Simulation summary

At the rev-vdW-DF2//PBE0-D3(BJ) level, the gas-phase reaction BH2OC(CH3)(CHC(CH3)(O)) → BHOC(CH3)(CHC(CH3)(O)) + H (remark: not checked against measurements) shows a reaction enthalpy at 298 K of 250.3 kJ/mol. According to PBE0-D3(BJ)//ωB97X-D3(BJ), the reaction MnS<sub>2</sub>(g) → MnS(g) + S(g) (remark: not checked against measurements) has a bond dissociation energy at 0 K of 2.94 eV.